Calculated properties

SrAuNiSn2 (P4/nmm) | DFT-PBE | V/N: 23 Å3/atom